Calculated properties

- amorphous InGaZnO4 of low density (4.75 g/cm³), O atom (bonded to 1 In, 1 Ga and 1 Zn; 3.18 Å from the defect) at interstitial H (charge -1; as H on metal; nearest metals In at 1.7 Å, Zn at 2.8 Å, Ga at 3.6 Å and Ga at 3.8 Å): HSE06 on r²SCAN geometries (remark: such values missed their lab check; a learned potential made the glass; usually not the lowest form at this charge) ¹⁷O quadrupole coupling C_Q (eQV_zz/h) 5.48 MHz